formula, symmetry, case, method, remark, result
HF-assisted peracetic acid oxidation of the Si–H bond in SiH2(SiH3)-H in water (Si cluster model), -, "3 additional explicit water molecules, 1 M preassociated etchant, single-step oxidation", PBE0-D3(BJ)/SMD//B3LYP-D4, this method missed its lab check, "ΔG_RC relative to isolated reactants (T = 25 °C) 27.1 kJ mol⁻¹; G_TS − G_reactants (separated reactants) for forming Si-O and H-O, breaking Si-H and O-O and transferring H, at 25 °C 124.2 kJ mol⁻¹; Gibbs energy ΔG of the post-reactive complex relative to the reactants at infinite separation (25 °C) -392.5 kJ mol⁻¹"
amorphous phase of InGaZnO4 (3 K/ps quench), -, "O atom (bonded to 2 In and 1 Zn; to 3 In and 1 Ga without the defect; 3.50 Å from the defect) at an O vacancy holding one H (charge -1; as H on metal; the missing O was bonded to 1 In, 1 Ga and 1 Zn; nearest metals Ga at 1.6 Å, In at 1.9 Å, Zn at 1.9 Å, Ga at 3.2 Å and In at 3.5 Å)", r2SCAN meta-GGA, "such values missed their lab check; a learned potential made the glass; metals trap two of the electrons, and in HSE06 such forms are almost never as stable as charge +1; includes a lasting rearrangement of the glass", ¹⁷O quadrupole coupling constant (C_Q) 3.55 MHz; EFG tensor asymmetry 0.39
a single Ge adatom on Rh(100), -, -, transition-state theory on PBEsol with r2SCAN+rVV10's prefactor, "the same calculation in r2SCAN+rVV10 missed its lab check on barriers; the prefactor is assumed, and may be tenfold off", "site-exchange rate per path with a top-layer atom, 25 °C 9.3e-12 s⁻¹; site-exchange rate per path with a top-layer atom, 100 °C 5.4e-07 s⁻¹; site-exchange rate per path with a top-layer atom, 250 °C 0.14 s⁻¹; site-exchange rate per path with a top-layer atom, 400 °C 150 s⁻¹"
clean Ge(001)-(2×1), -, "reaction Sb(CH3)3(g) → Sb(CH3)2* + CH3* (dissociative adsorption; the two halves go to facing atoms of two dimer rows) at whichever two nearby dimer atoms give the lowest path (bare Ge and bare Ge), lateral cell area of 2.56 nm²", r2SCAN+rVV10, -, "difference in zero-point energy between the transition state and the adsorbed state -0.04 eV; zero-point energy correction to the transition-state energy relative to the separated reactants -0.02 eV; change in zero-point energy on adsorption, before reaction 0.02 eV; zero-point energy correction to the reaction energy from the separated reactants to the product 0.02 eV"
monoclinic HfO2, "P2_1/c, No. 14", "pair made of a tungsten dopant on a hafnium site and a hydrogen interstitial defect (W(Hf)–H(i)), spin magnetic moments of 2 and 1 μB in charge states +1 and 0, respectively, metastable in charge state +1", HISS, "the carrier changes its orbital on the way; one vibration describes it poorly; the host also self-traps holes; such barriers missed their lab check, and real ones can be far lower", "classical hole-capture energy barrier from the crossing of the configuration-coordinate curves, initial charge 0 0.28 eV; Marcus activation energy for hole capture by the defect in charge state 0 0.15 eV"
vapor-phase conversion of AlCl3 to Al(CH3C(O)O)Cl2 by protonolysis with CH3C(O)OH (byproduct HCl), -, -, ωB97M-V//ωB97X-D3(BJ), -, ΔH of reaction at 298 K -69.9 kJ mol⁻¹; ΔG of reaction at 100 °C and 1 bar -58.3 kJ mol⁻¹; ΔG of reaction at 200 °C and 1 bar -55.1 kJ mol⁻¹; ΔG of reaction at 300 °C and 1 bar -51.9 kJ mol⁻¹; ΔG of reaction at 400 °C and 1 bar -48.8 kJ mol⁻¹
F-exchanged Si(100)-(2×1):Br (one Br per dimer atom) with 0.8 Br per nm² converted to F, -, A = 1.18 nm² per surface cell, r2SCAN+rVV10, -, mean atoms-in-molecules (AIM) charge by Bader partitioning for added F with Si coordination number 1 -0.88 e; mean F-Si bond length for added F bonded to 1 Si 1.601 angstrom
"short-circuited CoSi2/o-Hf0.5Zr0.5O2/CoSi2 heterostructure (polar Pca2_1 phase, Si-terminated electrodes, all layers (001)-oriented)", -, "8 cation planes thick, ordered alloy, fluorite-type CoSi2 strained to fit the film, abrupt single-domain model, polarization counted from cubic fluorite, with 1 O added for each outermost cation at its top interface, polarized away from the top interface", r2SCAN+rVV10, not checked against measurements; the electrode is strained by up to 5.1%, out-of-plane polarization change ΔP_z from cubic fluorite to the film-center structure at zero field 55.7 μC/cm2; electric displacement field (D) at the film midplane 55.9 μC/cm2; out-of-plane strain ε_zz in the middle of the film (vs. bulk at the same in-plane lattice constants) -0.1 %
H3PO4 + Ge(OH)(OGeOH) → P(O)(OH)2(OGeOH) + Ge(OH)2 (in water), -, "purely implicit solvation in pure water, undissociated molecules at 1 M", DLPNO-CCSD(T)/CBS//B3LYP-D4 plus ωB97M-V/SMD solvation, checked against only a few measurements, Gibbs free energy of reaction at 25 °C -14.1 kJ mol⁻¹
TiSi, "Pnma, No. 62", "vacancy-mediated niobium diffusion, on the Ti site, paired with a V_Ti, axes b < c < a", r2SCAN meta-GGA, -, Bader charge on Nb at the saddle point 0.72 e; magnetic moment of Nb at the transition state 0.36 Bohr magnetons; relaxation volume at the saddle point 5.1 Å3; closest Nb-Si contact in the saddle-point configuration 2.38 angstrom; closest Nb-Ti contact in the saddle-point configuration 2.96 angstrom
α-cristobalite SiO2(101) with 4.9 single silanols per nm², -, "reaction O-GaEt2* + H2 → O-GaHEt* + C2H6 (co-reactant's ligand exchange; following O-H* + GaEt3 → O-GaEt2* + C2H6; the grafted Ga is bonded to one O and one OH of the surface), 1.63 nm² cell", r2SCAN+rVV10, not checked against measurements, energy change on reactant adsorption (adsorbed minus separated) -0.08 eV; reaction energy with reactants and products at infinite separation -0.38 eV; ΔE_rxn from separated reactants to products still adsorbed on the surface -0.64 eV; energy cost of releasing the product molecule from the surface into the gas phase 0.27 eV
hydroxylated α-Al2O3(0001) with 15.3 bridging OH per nm², -, "reaction O-H* + In(NMe2)3 → O-In(NMe2)2* + HNMe2 (first ligand exchange), lateral cell size 1.37 nm²", HSE06-D3(BJ)//r2SCAN+rVV10, -, "E_LUMO − E_vac of the slab after reaction, with any gaseous byproduct removed -1.02 eV"
Ni2Si, "Pnma, No. 62", "phosphorus interstitial defect (P(i)), most stable site, P takes a site of Si and pushes that atom out, P next to 9 Ni, host Ni/Si displaced off the lattice sites, P taken from P2 gas", PBEsol on rescaled r2SCAN geometries, "not checked against measurements; the lowest interstitial has a host atom off its site, which may take a high barrier to reach; in the undisturbed crystal it would dissolve less, bind to vacancies more strongly and perhaps move faster", solution energy without ZPE correction 1.97 eV; energy of dissolution (r2SCAN ZPVE included) 2.02 eV
NiCp(NO) adsorbed on Si-terminated NiSi2(111) precovered with 2.6 N(CH3)2 per nm², -, 1.15 nm² cell, optB88-vdW//rev-vdW-DF2, the same calculation in rev-vdW-DF2 missed its lab check on clean surfaces, energy of adsorption (negative = exothermic) -1.48 eV; adsorption energy difference from the bare surface (positive if weaker) 0.23 eV
wurtzite GaN, P63mc, "interstitial Mo, charge +1, spin 1/2, about C3v symmetry, nucleus: Ga with 4 N at 1.82 to 2.20 Å and 1 Mo at 2.30 Å, 2.3 Å from the atom with the most spin, mean of 3 alike", PBEsol on HSE06 geometries, -, ⁶⁹Ga quadrupolar coupling constant C_Q -79.3 MHz; net unpaired spin inside the atomic Voronoi polyhedron 0.006 electrons
amorphous gallium zinc oxide with an atomic Ga:Zn ratio of 2:1, -, "Ga atom (bonded to 4 O; 3.54 Å from the defect) at an O vacancy (charge 0; the missing O was bonded to 3 Ga; nearest metals Ga at 1.3 Å, Ga at 1.8 Å, Ga at 2.9 Å, Zn at 3.4 Å and Ga at 3.5 Å)", r2SCAN meta-GGA, not checked against measurements; a learned potential made the glass; includes a lasting rearrangement of the glass; with the core hole its sign may differ, "initial-state Ga 1s binding energy relative to the average for gallium in the defect-free film -0.01 eV; ΔE_B(Ga 1s, initial state) with respect to the same site in the defect-free cell -0.11 eV"
subsurface interstitial O under the Si/Ti-terminated C54-TiSi2(131) surface, -, "axes a < b < c, 1.4 O atoms/nm², most stable site up to 2.15 Å deep", RPBE on rescaled rev-vdW-DF2 geometries, "the same calculation in rev-vdW-DF2 missed its lab check on pure metals; run without spin, though it may be magnetic", "absorption energy E_abs (O from gaseous H2O minus H2, negative values exothermic) 0.75 eV; energy relative to the adsorbed state O* 2.28 eV"
"breaking of the Ga-N bond in a cluster model of GaN, GaCl2(H2O)-NHGa(OH)2(H2O), on reaction with HCl in the aqueous phase", -, "via initial addition of the incoming ligand to the metal, 1 M etchant as a preformed complex, 3 added explicit waters", PBE0-D3(BJ)/SMD//B3LYP-D4, "this method missed its lab check; the change with temperature is unreliable; the metal has fewer neighbors than in many solids, so may react far more easily than its film; the metal may hold too few waters; ωB97M-V's barriers on metals are below measured ones; forms with a further bridge, which can be much lower, were left out", "log₁₀(k_TST/s⁻¹) per bond (80 °C, [preassociated etchant] = 1 M) 2.2"
Hf diffusion along the Σ7 (21-30)[0001] symmetric tilt grain boundary in hcp Ru, -, -, RPBE, the same calculation in r2SCAN missed its lab check; may depend on the cell's width, "E_a along [0001], with any defect formation energy included 3.61 eV; activation energy in the easiest direction minus the bulk value -0.90 eV; Q_gb,min − Q_bulk + E_seg -2.76 eV"
interstitial O2 molecule in amorphous In-Ga-Zn oxide (In:Ga:Zn = 3:1:2), -, -, HSE06 (relaxed in HSE06), "a learned potential made the glass; not checked against measurements, and a related check on crystals missed", SD of ε(0/-1) over sites next to voids 0.42 eV
amorphous In-Ga-Zn oxide (In:Ga:Zn = 3:2:1), -, "O atom (bonded to 1 In and 2 Ga; 3.32 Å from the defect) at interstitial H (charge +1; as a hydroxyl; nearest metals Ga at 2.3 Å, Zn at 2.5 Å, Ga at 2.7 Å, In at 2.7 Å and Ga at 3.0 Å)", r2SCAN meta-GGA, such values missed their lab check; a learned potential made the glass, ¹⁷O quadrupole coupling constant (C_Q) 5.11 MHz; EFG tensor asymmetry 0.38
the reaction AlH3(N(CH3)3)* → AlH3* + N(CH3)3* on Al/Sc-terminated Al3Sc(111) precovered with 3.4 N(CH3)2 per nm², -, 1.16 nm² cell, rev-vdW-DF2, "this method missed its lab check on clean surfaces' barriers; the layer rearranges into a higher form than its reference, and a lower one may exist; only an estimate, as no saddle converged", "transition-state energy referenced to the vapour-phase reactant -0.06 eV; ΔΔE_TS (covered − clean, each vs. gas phase) 0.79 eV"
wurtzite Al0.67Sc0.33N with Ca on 8.33% of the cation sites and Ti on 8.33% of the cation sites, -, "stress-free, one quasi-random Al24Sc16Ti4Ca4N48 cell", r2SCAN+rVV10, -, "mean Born effective charge of Ca, ⊥ c 2.15 e; mean transverse (Born) effective charge Z*_T of Ca for displacement and polarization along c 2.24 e; mean Born effective charge of N, ⊥ c -2.84 e; mean transverse (Born) effective charge Z*_T of N for displacement and polarization along c -3.02 e"
monoclinic ZrO2, P21/c, "Ca on Zr's site next to Nb on Zr's site, charge -1, atom: Ca with 7 O at 2.20 to 2.38 Å, part of the defect", r2SCAN ΔSCF, "such values missed their lab check, which had only other elements", "Ca 2p BE shift referenced to the calcium-on-zirconium defect with charge -2 0.30 eV; initial-state term of ΔE_B(Ca 2p) (reference: Ca on the Zr site, defect charge -2) 0.29 eV; final-state contribution to the Ca 2p core-level shift relative to Ca on the Zr site in charge state -2 0.01 eV"
"In-Ga-Zn oxide (amorphous, 2:3:1 metal atomic ratio)", -, "Ga atom (with a share of the trapped electrons; neighbours O at 1.85, 1.94 and 2.00 Å; nearest metal Ga at 2.47 Å; 0.93 Å from the defect) at an O vacancy (charge 0; the missing O was bonded to 2 Ga and 1 Zn; nearest metals Ga at 0.9 Å, Ga at 2.0 Å, Zn at 2.2 Å, Zn at 2.9 Å and Ga at 3.2 Å)", LAK ΔSCF on r2SCAN geometries, not checked against measurements; a learned potential made the glass; includes a lasting rearrangement of the glass, Ga 2p core-level shift (CLS) from the mean Ga binding energy in the pristine film -0.08 eV
polar orthorhombic HfO2 (space group 29) with cation-site Gd at 6.25% and compensating O vacancies on 1.56% of the O sublattice, -, "(111) film, in-plane biaxial strain -2%, a single quasi-random Hf30Gd2O63 configuration", DFT-LDA, not checked against measurements; 4f levels left out, calculated energy band gap (counting any defect levels) 3.29 eV
amorphous gallium zinc oxide with an atomic Ga:Zn ratio of 5:1, -, "O atom (bonded to 3 Ga at 1.82 to 1.97 Å), pristine, quenched model 4", r2SCAN with semicore states, such values missed their lab check; a learned potential made the glass, ¹⁷O quadrupole coupling constant (C_Q) 4.79 MHz
HCO adsorbed on Mo(321) precovered with 9.0 CO per nm², -, 1.11 nm² cell, optB88-vdW//rev-vdW-DF2, "the same calculation in rev-vdW-DF2 missed its lab check on clean surfaces; the layer rearranges into a higher form than its reference, and a lower one may exist; the layer has a lower arrangement that the search missed; the search may have missed a lower arrangement of the layer", "formation energy relative to CH4(g), H2O(g) and H2(g) 0.64 eV; adsorption energy difference from the bare surface (positive if weaker) 0.48 eV"
bare (110) surface of NiAl, -, "ordered monolayer of the carboxylic acid C3H6O2 (R-COOH → RCOO* + ½ H2, R = ethyl), packing density 3.46 molecules/nm², 2 per supercell", r2SCAN+rVV10 on rev-vdW-DF2 geometries, this kind of calculation missed its lab check; such changes were mostly too negative, Φ_coated − Φ_uncoated -1.85 eV
amorphous In-Zn oxide (In:Zn = 1:1), -, "Zn atom (bonded to 4 O; 3.55 Å from the defect) at an O vacancy holding one H (charge -1; as H on metal; the missing O was bonded to 1 In and 3 Zn; nearest metals Zn at 2.2 Å, Zn at 2.2 Å, Zn at 2.2 Å, In at 2.3 Å and Zn at 2.7 Å)", HSE06 on r2SCAN geometries, "such values missed their lab check; a learned potential made the glass; it may ionize in a larger cell; metals trap two of the electrons, and in HSE06 such forms are almost never as stable as charge +1", ⁶⁷Zn quadrupole coupling constant (C_Q) -32.9 MHz
wurtzite AlN, "P6_3mc, No. 186", "pair made of a boron dopant on an aluminum site and a nitrogen monovacancy (B(Al)–V(N)), charge +2, Cs symmetry, local vibrational mode: the highest of 2", r2SCAN meta-GGA, -, harmonic vibrational frequency 961 1/cm; mode wavenumber in the harmonic approximation (defect B as B-10 rather than B-11) 989 1/cm
polar orthorhombic Hf0.75Zr0.25O2 (space group 29) with cation-site Sc at 12.5% and compensating O vacancies on 3.12% of the O sublattice, -, "zero stress, single Hf21Zr7Sc4O62 SQS, single domain, axis 1 ∥ long axis, axis 3 ∥ P (fluorite reference)", GGA-PBEsol, not checked against measurements, e31 piezoelectric coefficient 0.23 C m⁻²; e32 piezoelectric coefficient -1.25 C m⁻²; e15 piezoelectric coefficient 0.08 C m⁻²; e24 piezoelectric coefficient 0.77 C m⁻²